Simulation summary

DFT-r2SCAN predicts that a Si dangling bond with two Si back bonds and one O back bond near the Si(001)/HfO2 interface after F addition (0.6 Å deep in Si, interface 2, bottom Si(001)/HfO2 interface) (remark: one site in one model; the site was built around H, so may be tight; a lower structure may be missing; not checked against measurements) has a binding energy (positive if bound) relative to interstitial F 7.9 Å into the Si (Fermi level at the VBM of Si) of 3.12 eV, a binding energy (positive if bound) relative to interstitial F 7.9 Å into the Si (Fermi level at mid-gap of Si) of 3.50 eV and a binding energy (positive if bound) relative to interstitial F 7.9 Å into the Si (Fermi level at the CBM of Si) of 3.61 eV.